Calculated properties

0.25 ML O(hcp)/Ru(0001)-(2×2), surface Ru atom (bonded to H, O and 9 Ru; 1.2 Å below the adsorbate-free surface's top heavy atom) beside reacted PhSH (split into C6H5S (on O and Ru) and H (on Ru)), coverage 0.99 per nm²
functional: r²SCAN ΔSCF on r²SCAN+rVV10 geometries
remark: its lab check passed, but had no case like this; other products may be lower
core-level Ru 3d5/2 binding energy (from the Fermi level, calibrated to one measured line): 280.12 eV
core-level Ru 3d5/2 binding-energy shift (relative to the substrate's own line): 0.12 eV
initial-state part of the Ru 3d5/2 shift (relative to the substrate's own line): 0.17 eV
final-state (screening) part of the Ru 3d5/2 shift (relative to the substrate's own line): -0.05 eV

bare RuAl (110) substrate, surface Ru atom (bonded to 6 Al and 4 Ru, and to O of the adsorbate; 0.1 Å above the adsorbate-free surface's top heavy atom) beside intact adsorbed CO2, coverage 1.00 per nm²
functional: RPBE ΔSCF on r²SCAN+rVV10 geometries
remark: its lab check passed, but had no case like this; its calibration, in a metal, may not carry over
core-level Ru 3d5/2 binding energy (from the Fermi level, calibrated to one measured line): 278.88 eV